Computed values

reaction Mo(CH3NCH2)(N(CH3)2)* → Mo(N(CH3)2)* + CH3NCH2* on Mo/N-terminated β-Mo2N(001)
functional: rev-vdW-DF2
remark: the saddle has no imaginary mode on a rigid slab
Mo-N distance in the transition state (breaking bond): 3.27 Å
net Bader charge on the adsorbate in the transition state: -0.91 e
zero-point correction to the forward barrier: -0.05 eV